Simulation summary

SnMgCu2Te4 (space group I-4, #82)
functional: HSE06 hybrid DFT
theoretical band gap: 0.71 eV

FeCo2O4 (space group Imma, #74), (110) face
functional: r2SCAN meta-GGA
surface energy: 1.31 J/m2